Compound & Case & Method & Result \\
\hline
α-cristobalite SiO2(101) with 4.9 single silanols per nm² & etch step (*O)Si(CH3)3 + HCl(g) → *OH + SiCl(CH3)3(g) (HCl breaking the last Si-O back bond), 1.63 nm² cell & r²SCAN+rVV10 & ΔZPE‡ (relative to the adsorbed state) 0.07 eV; zero-point energy correction to the TS energy with respect to the isolated reactants 0.14 eV; ΔE_ZPE of adsorption into the pre-reaction state 0.07 eV; zero-point vibrational energy (ZPVE) correction to the reaction energy, with reactants and products at infinite separation 0.10 eV \\
H-terminated Si(100)-(2×1), one H per dimer atom & etch step (*Si)SiF3 + HF(g) + NH3(g) → *SiH + NH3(g) + SiF4(g) (HF breaking the last Si-Si back bond, with NH3 as the proton's relay; once the site has reacted with 2 HF), 1.18 nm² cell & r²SCAN+rVV10 & zero-point correction to the activation barrier (from an intermediate) 0.00 eV; ZPE correction to the transition-state energy (vs. separated reactants) 0.24 eV; zero-point contribution to E_coads of both molecules before reaction 0.16 eV; ZPE(separated products) − ZPE(separated reactants) 0.02 eV \\